First-principles data

Formula	Space group	Theory	Result	expt.
thallium gallium ditelluride	No. 140	PBE	density 6.793 g/cm³; mean distance to the nearest neighbour 2.881 Å; lattice constant a 8.642 Å; lattice constant c 6.930 Å; mean distance from Ga to its 4 nearest neighbours 2.687 Å	a = 8.43, c = 6.858 Å (TlSe type, 298 K, X-ray powder diffraction)
ScAl2InN4	Pmmm	LDA	density 5.562 g/cm³; mean distance to the nearest neighbour 2.135 Å; lattice constant a 3.063 Å; lattice constant b 4.325 Å; lattice constant c 6.078 Å; mean distance from Sc to its 6 nearest neighbours 2.134 Å	-
lanthanum lutetium oxide	No. 74	PBEsol	density 8.265 g/cm³; mean distance to the nearest neighbour 2.217 Å; lattice constant a 5.889 Å; lattice constant b 8.431 Å; lattice constant c 5.857 Å; mean distance from Lu to its 6 nearest neighbours 2.198 Å	-
Zr<sub>4</sub>CN<sub>3</sub>	No. 221	PBEsol	density 7.234 g/cm³; mean distance to the nearest neighbour 2.291 Å; lattice constant a 4.581 Å; mean distance from N to its 6 nearest neighbours 2.291 Å; mean distance from C to its 6 nearest neighbours 2.291 Å	-
PdSeS	No. 198	PBE	density 6.305 g/cm³; mean distance to the nearest neighbour 2.348 Å; lattice constant a 6.119 Å; mean distance from Se to its 4 nearest neighbours 2.528 Å; mean distance from S to its 4 nearest neighbours 2.468 Å	-
ordered ZrSe<sub>0.75</sub>S<sub>1.25</sub>	No. 1	r2SCAN	density 4.808 g/cm³; mean distance to the nearest neighbour 2.586 Å; lattice constant a 6.277 Å; lattice constant b 6.517 Å; lattice constant c 6.527 Å; mean distance from S to its 3 nearest neighbours 2.629 Å	-
Nb<sub>2</sub>MoReS<sub>8</sub>	No. 25	r2SCAN+rVV10	density 5.402 g/cm³; mean distance to the nearest neighbour 2.425 Å; lattice constant a 3.279 Å; lattice constant b 12.06 Å; lattice constant c 5.630 Å; mean distance from Nb to its 6 nearest neighbours 2.457 Å	-
BaSrHfTiO6	Pmmm	PBE	density 6.689 g/cm³; mean distance to the nearest neighbour 2.182 Å; lattice constant a 4.098 Å; lattice constant b 5.757 Å; lattice constant c 5.759 Å; mean distance from Ti to its 5 nearest neighbours 1.997 Å	-